First-principles data

Task: estimate the optB86b-vdW result for a nanosheet of ordered Hf0.5Ti0.5S2.
Answer: ionization energy 6.2 eV